Computed values

| crystal | symmetry | system | method | result |
|---|---|---|---|---|
| monoclinic BiTaSe4 | Cm | two-dimensional structure, 2 ML | PBE+D3(BJ) | mean nearest-neighbour (NN) spacing 2.630 Å; distance between the outermost atomic planes 9.764 Å; mean layer spacing 6.244 Å |
| Ga2PBi | R3m | (11-20) surface, 8.4 Å film | GGA-PBE | mean nearest-neighbour (NN) spacing 2.483 Å; film thickness measured between the outermost atomic centers 7.568 Å; shortest interatomic distance d_min 2.377 Å |